DFT results

According to PBE+D3(BJ), InSe (F-43m) has an E_f of -0.22 eV atom⁻¹. As measured, InSe (phase not stated) has a formation enthalpy of -120 kJ/mol, or -0.622 eV/atom.
According to r²SCAN+D3(BJ), LiCuH₂ (P4/mmm) (remark: doubtful: it includes the strain energy of another functional's geometry) has an E_f of -0.15 eV atom⁻¹.
At the r2SCAN meta-GGA level, CdF2 (P6222) shows an E_f of -2.14 eV atom⁻¹. Experiment gives CdF2 (Fm-3m) a formation enthalpy of -690 kJ/mol (298 K).
At the DFT (PBEsol) level, CaCH2O3Cl (C2/m) shows an E_f of -1.75 eV atom⁻¹.
According to vdW-DF2, InScN2 (P3m1) (remark: doubtful: it includes the strain energy of another functional's geometry) has an E_f of -0.86 eV atom⁻¹.
At the PBE+U level, MgMnSnO₄ (Imma) shows an E_f of -2.39 eV atom⁻¹.
At the DFT (PBEsol) level, Pt₂PdNiSi₄ (Pm) shows an E_f of -0.66 eV atom⁻¹.
According to SevenNet-0 (machine-learned potential), LaYTi2Se6 (Fm-3m) has an E_f of -1.20 eV atom⁻¹.
At the r2SCAN meta-GGA level, PtAuZn2Ge2 (R3m) (remark: doubtful: it includes the strain energy of another functional's geometry) shows an E_f of -0.23 eV atom⁻¹.
At the SevenNet-0 (machine-learned potential) level, Sr₂TiPbO₆ (P4/mmm) shows an E_f of -2.38 eV atom⁻¹.
According to DFT-LDA, copper aluminum oxide (CuAlO₂) (P4mm) has an E_f of -1.61 eV atom⁻¹.
At the DFT-LDA level, Hg4SnSe4Te (R3m) (remark: doubtful: it includes the strain energy of another functional's geometry) shows an E_f of -0.12 eV atom⁻¹.
According to PBE+U, V₂RhMoO₈ (C2/m) has an E_f of -1.97 eV atom⁻¹.
At the DFT (PBEsol) level, Hf3Zr2O10 (I4/mmm) shows an E_f of -3.58 eV atom⁻¹.
According to SCAN, PtAgNiAl (Pmmm) (remark: doubtful: it includes the strain energy of another functional's geometry) has an E_f of -0.48 eV atom⁻¹.
According to r2SCAN meta-GGA, BaHg₂Si₂S₇ (Pc) (remark: doubtful: it includes the strain energy of another functional's geometry) has an E_f of -0.82 eV atom⁻¹.
At the MACE-MPA-0 (machine-learned potential) level, MgSiCSe (R3m) shows an E_f of 0.11 eV atom⁻¹.
According to DFT (PBEsol), Cd₆PAs₃ (R-3m) has an E_f of 0.13 eV atom⁻¹.
At the DFT-LDA level, InAlO₃ (R32) (remark: doubtful: it includes the strain energy of another functional's geometry) shows an E_f of -2.50 eV atom⁻¹.
At the DFT (PBEsol) level, In₃GaN₄ (Amm2) shows an E_f of -0.09 eV atom⁻¹.
At the DFT-LDA level, HfRuN2 (P3m1) (remark: doubtful: it includes the strain energy of another functional's geometry) shows an E_f of -0.89 eV atom⁻¹.
At the MACE-MPA-0+D3(BJ) (machine-learned potential) level, InGa₂AlO₆ (Cm) shows an E_f of -2.27 eV atom⁻¹.
At the PBE+D3(BJ) level, As2S3 (C2/m) shows an E_f of -0.20 eV atom⁻¹. When As2S3 (orpiment, P21/c) is measured, the formation enthalpy is -91.6 kJ/mol, or -0.19 eV/atom (298.15 K).
At the SevenNet-l3i5 (machine-learned potential) level, h-BN (P63/mmc) (remark: doubtful: it includes the strain energy of another functional's geometry) shows an E_f of -1.30 eV atom⁻¹. When it is measured, the formation enthalpy is -254 kJ/mol, or -1.32 eV/atom (hexagonal (graphite-like)).